DFT results

MgZnO₂ in R3̄m, #166, +2% strain along [0001], no Poisson relaxation / rigid-ion Morse (force field) / energy difference ΔE with respect to the unstrained lattice: 3.760 meV atom⁻¹ / stress along the uniaxial loading direction (positive for tension): 6.426 GPa
ZnZrI₆ in R3, #146, [112̄0], [11̄00] shear strain component = +1.5% / PBE+D3(BJ) / mean nearest-neighbor separation: 2.838 Å / shortest bond length from Zn to its first coordination sphere: 2.820 Å / distance from Zn to its farthest first-shell neighbor: 2.870 Å